First-principles data

Q: What does DFT (LDA) give for Sb substituting for As in Ga4N2PAs (Amm2) (1 in 6) (remark: doubtful: it includes the strain energy of another functional's geometry)?
A: The energy of substitution is 1.56 eV.